First-principles data

the reaction Ru(PhEt)(chd)(g) → Ru(s) + PhEt(g) + C6H6(g) + H2(g) (PhEt: ethylbenzene, chd: 1,3-cyclohexadiene) was studied in CCSD(T) with measured sublimation enthalpies, where its reaction enthalpy at 298 K equals -0.74 eV. the reaction Rh(C2H4)2Cp(g) + 23/2 H2(g) → Rh(s) + 9 CH4(g) was studied in ωB97M(2) with measured sublimation enthalpies (remark: the same calculation in ωB97M-V missed its lab check), where its reaction enthalpy at 298 K equals -9.44 eV.